{"formula": "MoN", "sg": "I4/mmm", "xc": "DFT (LDA)", "remark": "doubtful: it includes the strain energy of another functional's geometry", "total energy with respect to the NiAs structure type [meV/atom]": 346.8}